First-principles data

Q: What does dynamics in feram give for rhombohedral CsGeCl3 (kelvin: 350)?
A: The Curie temperature in feram is 539 K and the polarisation at 350 K in feram is 29.7 μC/cm².

As measured, ZnSe (F-43m) has a hole mass of 0.6 m_e (density-of-states).
Task: estimate the DFT-r2SCAN result for ZnSe.
Answer: hole mass in the heaviest direction 0.65 mₑ, density-of-states mass of the holes 1.97 mₑ, holes' distance to the next band at their edge 0.00 eV and holes' least distance to the next band, among the states near their edge 0.00 eV

As measured, EuS (Fm-3m) has a Curie-Weiss temperature of 19 K (NaCl type).
Q: What does DFT-r2SCAN give for rock-salt EuS?
A: The coupling of the nearest spins in r2SCAN (positive if ferromagnetic) is 3.74 meV, the sum of one spin's couplings in r2SCAN is 51.3 meV and the Curie-Weiss temperature in r2SCAN is 255 K.

Measurements on Pb0.75Bi0.25 (alloy, amorphous) find a superconducting temperature of 6.9 K (film).
Q: What does Allen and Dynes's formula in PBEsol give for cubic Pb3Bi (space group Pm-3m, #221) (mu star: 0.09)?
A: The superconducting temperature by Allen and Dynes's formula is 7.7 K.